Simulation summary

| Compound | Space group | Functional | Remark | Formation energy [eV atom⁻¹] |
|---|---|---|---|---|
| BaAl2Si2 | I4/mmm | HSE | doubtful: it includes the strain energy of another functional's geometry | -0.31 |